r2SCAN+rVV10 predicts that vanadium(III) oxide hydroxide (VO(OH)) in #160 has a shear modulus of 37 GPa and a Young's modulus of 100 GPa. r2SCAN+rVV10 predicts that TlBi in #51 has a shear modulus of 12 GPa and a Young's modulus of 32 GPa. r2SCAN gives Sc3CoGa2Al9 in #123 a shear modulus of 77 GPa and a Young's modulus of 184 GPa. r2SCAN gives Ga2AlP3 in #186 a shear modulus of 55 GPa and a Young's modulus of 137 GPa. r2SCAN+rVV10 predicts that Sn3W4S11 in #147 has a shear modulus of 17 GPa and a Young's modulus of 45 GPa. r2SCAN gives Ti2SiC MAX phase a shear modulus of 128 GPa and a Young's modulus of 309 GPa. r2SCAN gives Fe8Co3Au in #123 a shear modulus of 74 GPa and a Young's modulus of 195 GPa. r2SCAN gives Zr3Ru5SiSb2 in #156 a shear modulus of 96 GPa and a Young's modulus of 248 GPa.